DFT results

| compound | space group | case | method | remark | mean radial shift ⟨Δr⟩ of the defect's first neighbours (negative if inward) [angstrom] | displacement d_max of the most displaced host atom [angstrom] |
|---|---|---|---|---|---|---|
| MgZn6O7 | No. 8 | neutral vacancy on the zinc sublattice (VZn) (site 4 of 6), 28-atom supercell | r2SCAN meta-GGA | - | 0.204 | 0.227 |
| Rh2PdSn | No. 139 | neutral vacancy on the rhodium sublattice (VRh), 32-atom supercell | r2SCAN meta-GGA | - | -0.039 | 0.128 |
| NaAlSi | P4/nmm | neutral Al-on-Si antisite, 24-atom cell | r2SCAN meta-GGA | - | -0.018 | 0.085 |
| MnZnF4 | No. 30 | neutral zinc antisite on the manganese site (ZnMn), 24-atom supercell | HSE06 hybrid DFT | not the ground state | -0.058 | 0.082 |
| Ca3Ni4Si4 | I-43m | neutral Ca vacancy, 33-atom cell | r2SCAN meta-GGA | - | -0.095 | 0.177 |
| MgBeSi2As4 | No. 82 | neutral magnesium antisite on the beryllium site (MgBe), 64-atom supercell | r2SCAN meta-GGA | - | 0.242 | 0.243 |
| Au3Zn13 | Amm2 | neutral Zn vacancy (site 3 of 7), 32-atom cell | r2SCAN meta-GGA | - | -0.048 | 0.080 |
| Zr2TiNb3N6 | No. 156 | neutral vacancy on the zirconium sublattice (VZr) (site 1 of 2), 48-atom supercell | r2SCAN meta-GGA | - | 0.055 | 0.061 |
| Sn4Bi2P | No. 166 | neutral vacancy on the tin sublattice (VSn) (3-fold site), 28-atom supercell | r2SCAN meta-GGA | - | 0.170 | 0.176 |
| NbWMoS6 | No. 156 | neutral niobium antisite on the molybdenum site (NbMo), 36-atom supercell | r2SCAN+D3(BJ) | - | 0.028 | 0.038 |
| V3P | No. 223 | neutral vacancy on the phosphorus sublattice (v_P), 32-atom supercell | r2SCAN meta-GGA | - | 0.032 | 0.033 |
| Pt5S4Se3Te3 | P3m1 | neutral Te vacancy (site 2 of 3), 45-atom cell | r2SCAN+D3(BJ) | - | -0.043 | 0.104 |
| MgLa2VO6 | No. 148 | neutral vanadium antisite on the lanthanum site, 30-atom supercell | r2SCAN meta-GGA | - | -0.423 | 0.436 |
| NaZnSeH | No. 166 | neutral vacancy on the selenium sublattice (VSe), 32-atom supercell | r2SCAN meta-GGA | - | -0.367 | 0.371 |
| TaIrSi | No. 62 | neutral tantalum antisite on the iridium site (TaIr), 24-atom supercell | r2SCAN meta-GGA | - | 0.102 | 0.115 |
| HfTaC2 | No. 166 | neutral tantalum antisite on the hafnium site (TaHf), 28-atom supercell | r2SCAN meta-GGA | - | -0.030 | 0.030 |
| V2Ir3Pt3 | P-6m2 | neutral Ir-on-V antisite (site 2 of 2), 24-atom cell | r2SCAN meta-GGA | - | 0.022 | 0.040 |
| Sc4Rh2CoPd | No. 166 | neutral cobalt antisite on the palladium site (CoPd), 32-atom supercell | r2SCAN meta-GGA | - | -0.032 | 0.057 |
| Li4CdP2 | No. 166 | neutral vacancy on the lithium sublattice (VLi) (6-fold site), 28-atom supercell | GGA-PBEsol | - | -0.079 | 0.250 |
| In3AlP3As | No. 8 | neutral indium antisite on the phosphorus site (InP) (site 1 of 2), 32-atom supercell | r2SCAN meta-GGA | - | 0.189 | 0.299 |
| Mg4YPt5 | No. 123 | neutral platinum antisite on the magnesium site (PtMg) (10-fold site), 40-atom supercell | r2SCAN meta-GGA | - | -0.010 | 0.232 |
| MgC2O4 | P21/c | neutral O vacancy (3-fold site), 28-atom cell | r2SCAN meta-GGA | - | -0.119 | 0.199 |
| CaHf3Pd12 | No. 123 | neutral vacancy on the hafnium sublattice (VHf) (site 1 of 2), 32-atom supercell | r2SCAN meta-GGA | - | -0.024 | 0.209 |
| Cd3SnSe4 | No. 123 | neutral tin antisite on the cadmium site (SnCd) (site 2 of 2), 32-atom supercell | r2SCAN meta-GGA | - | 0.059 | 0.093 |